Calculated properties

According to DFT-LDA, RbAlSi [P63/mmc] has a bulk modulus B0 of 36 GPa.

At the rVV10 level, Tl3TeCl [C2/m] shows a bulk modulus B0 of 21 GPa.

According to PET-MAD-S 1.6 (machine-learned potential), orthorhombic HfScRh2Cu2Si4 [C222, orthorhombic] has a bulk modulus B0 of 161 GPa.

At the PET-OMat-S (machine-learned potential) level, trigonal WHfVO6 [P312, trigonal] (remark: not the ground state) shows a bulk modulus B0 of 209 GPa.